Computed values

Task: estimate the VASP (PBEsol with hybrid band edges) result for 4H-SiC grown at T = 1200 °C with anion share 1 and doped with Al to 10^20.7 cm^-3.
Answer: log10 of the p-type carrier density in 1/cm³ 16.50, log₁₀ of the charge carried by compensating defects in e per cm³ 20.23 and dopant chemical potential relative to saturation 0.899 eV